Calculated properties

Formula; System; Method; Remark; Length of the shortest gallium–arsenic bond [Å]; Length of the longest gallium–arsenic bond [Å]; Substrate–adsorbate bond distance d(Ga–S) [Å]
bare In0.5Ga0.5As(110); "surface Ga atom (bonded to 3 As, and to S of the adsorbate; 0.6 Å below the adsorbate-free surface's top heavy atom) beside intact adsorbed EtSH, coverage 0.69 per nm²"; r2SCAN+rVV10; the alloy is an ordered stand-in; 2.46; 2.47; 2.50